Calculated properties

We ran rVV10 on an antimony atom occupying a selenium lattice site (site 1 of 3) in Nb₂W₂S₅Se₃ [Pm, No. 6] (1 in every 6 substituted) and found that its DOS near E_F (about ±0.4 eV) is 0.539 states/eV per atom. We ran SG4 on Mg₂LaInSi [I4mm, No. 107] and found that its DOS near E_F (about ±0.4 eV) is 0.490 states/eV per atom. We ran DFT (PBEsol) on an aluminum atom occupying a zinc lattice site (14-fold site) in Pd₄Zn₂GaSn [P4/mmm, No. 123] (1 in every 8 substituted) and found that its DOS near E_F (about ±0.4 eV) is 0.382 states/eV per atom. When a titanium atom occupying an iron lattice site in CuAl2-type FeSn₂ (12.5% Ti doping) is calculated with r2SCAN meta-GGA (remark: not the ground state), the DOS near E_F (about ±0.4 eV) is 0.537 states/eV per atom, the DOS spin polarization near E_F is -20.37 %, the net spin magnetisation per cell is 14.5 Bohr magnetons and the highest spin moment of any atom is 2.621 Bohr magnetons. When Zr₄FeGa [P4/mcc, No. 124] is calculated with HSE06 hybrid DFT, the DOS near E_F (about ±0.4 eV) is 0.805 states/eV per atom. We ran r2SCAN+rVV10 on an arsenic atom occupying an aluminum lattice site in normal spinel NiAl₂O₄ (25% As doping) and found that its DOS near E_F (about ±0.4 eV) is 0.159 states/eV per atom, its DOS spin polarization near E_F is -93.37 %, its net spin magnetisation per cell is 4 Bohr magnetons and its highest spin moment of any atom is 1.643 Bohr magnetons. When MnFe₅Pd₃Ni₃ [Cm, No. 8] is calculated with r2SCAN meta-GGA, the DOS near E_F (about ±0.4 eV) is 0.628 states/eV per atom, the DOS spin polarization near E_F is -58.89 % and the highest spin moment of any atom is 3.898 Bohr magnetons. We ran DFT (PBEsol) on NbW₄Mo₅ [P4/mmm, No. 123] and found that its DOS near E_F (about ±0.4 eV) is 0.529 states/eV per atom. We ran r2SCAN+SOC on a cadmium atom occupying a silver lattice site in Mg₄PdAg₂ [R3̄m, No. 166] (1 in every 8 substituted) and found that its DOS near E_F (about ±0.4 eV) is 0.304 states/eV per atom. We ran HSE06 hybrid DFT on YAu₂Ga₂ [I4/mmm, No. 139] and found that its DOS near E_F (about ±0.4 eV) is 0.389 states/eV per atom. We ran HSE12s on a gold atom occupying a tantalum lattice site (site 1 of 2) in 4H(b)-TaSe₂ (6.25% Au doping) (remark: doubtful: the cells may differ in a second way, such as a distortion that only some of them made, so their differences needn't come from the stated change) and found that its DOS near E_F (about ±0.4 eV) is 0.432 states/eV per atom. We ran rVV10 on a phosphorus atom occupying a selenium lattice site (site 1 of 5) in Nb₂Mo₂S₃Se₅ [Cm, No. 8] (1 in every 15 substituted) and found that its DOS near E_F (about ±0.4 eV) is 0.494 states/eV per atom. We ran DFT-LDA on O substituting for N (next to 3 Mo and 3 Zr) in ZrMoN2 [Pnma] (1 in 16) and found that its DOS near E_F (about ±0.4 eV) is 0.318 states/eV per atom. We ran DFT (PBEsol) on a neutral C vacancy (site 3 of 4) in Ta6WC7 [C2/m] (56-atom cell) and found that its DOS near E_F (about ±0.4 eV) is 0.344 states/eV per atom. We ran HSE06 hybrid DFT on a substitutional vanadium dopant in Al [I4/mmm, No. 139] (1 in every 36 substituted) and found that its DOS near E_F (about ±0.4 eV) is 0.362 states/eV per atom. We ran BEEF-vdW on MoPd₉Ag₂ [P4/mmm, No. 123] and found that its DOS near E_F (about ±0.4 eV) is 0.988 states/eV per atom. When Cd substituting for Ta in D022 TaPd3 [I4/mmm] (1 in 9) is calculated with DFT (PBEsol), the DOS near E_F (about ±0.4 eV) is 0.429 states/eV per atom. We ran N12 on a neutral vacant tungsten site (site 3 of 3) in NbW₆Mo [P4/mmm, No. 123] (calculated in a cell of 32 atoms) and found that its DOS near E_F (about ±0.4 eV) is 0.526 states/eV per atom. We ran r2SCAN meta-GGA on Re substituting for Nb in D022 NbPd3 [I4/mmm] (1 in 9) and found that its DOS near E_F (about ±0.4 eV) is 0.519 states/eV per atom. We ran DFT (PBEsol) on a neutral vacant tantalum site in Ta₃Pd [Pm3̄n, No. 223] (calculated in a cell of 32 atoms) and found that its DOS near E_F (about ±0.4 eV) is 0.861 states/eV per atom. We ran HSE06 hybrid DFT on a neutral vacant platinum site (next to 8 Pt and 4 Y) in YHfPt₆ [P4/mmm, No. 123] (calculated in a cell of 32 atoms) and found that its DOS near E_F (about ±0.4 eV) is 0.376 states/eV per atom. When Nb₃Cr [Fm3̄m, No. 225] is calculated with HSE06 hybrid DFT, the DOS near E_F (about ±0.4 eV) is 0.949 states/eV per atom. When a rhenium atom occupying a cobalt lattice site in B2 CoGa (1 in every 16 substituted) is calculated with MS2, the DOS near E_F (about ±0.4 eV) is 0.418 states/eV per atom. When SrLa₃Rh₈ [R3m, No. 160] is calculated with HISS, the DOS near E_F (about ±0.4 eV) is 0.450 states/eV per atom. We ran N12 on a tantalum atom occupying a calcium lattice site (16-fold site) in Ca₃Pt₂Ga₉ [C2/m, No. 12] (1 in every 6 substituted) and found that its DOS near E_F (about ±0.4 eV) is 0.318 states/eV per atom. We ran DFT-LDA on Zr4AuIn3 [P4/mmm] and found that its DOS near E_F (about ±0.4 eV) is 0.703 states/eV per atom. When TiCrC₂ [P6₃/mmc, No. 194] is calculated with r2SCAN+rVV10, the DOS near E_F (about ±0.4 eV) is 0.213 states/eV per atom. When an iron atom occupying a niobium lattice site in A15 Nb₃Ge (1 in every 24 substituted) is calculated with r2SCAN meta-GGA, the DOS near E_F (about ±0.4 eV) is 0.948 states/eV per atom. When a phosphorus atom occupying a nitrogen lattice site in Zr₅Ge₃N [P6₃/mcm, No. 193] (1 in every 4 substituted) is calculated with HSE06 hybrid DFT, the DOS near E_F (about ±0.4 eV) is 0.340 states/eV per atom. When a tellurium atom occupying a selenium lattice site in Hf₆CoSe₂ [P31m, No. 157] (1 in every 6 substituted) is calculated with r2SCAN meta-GGA, the DOS near E_F (about ±0.4 eV) is 0.549 states/eV per atom. We ran HSE06 hybrid DFT on a neutral In vacancy in Ti5InGa2 [I4/mcm] (32-atom cell) and found that its DOS near E_F (about ±0.4 eV) is 0.671 states/eV per atom. We ran HSE06 hybrid DFT on an arsenic atom occupying a selenium lattice site in Cu₂HgSnSeTe₃ [Cm, No. 8] (1 in every 4 substituted) and found that its DOS near E_F (about ±0.4 eV) is 0.203 states/eV per atom.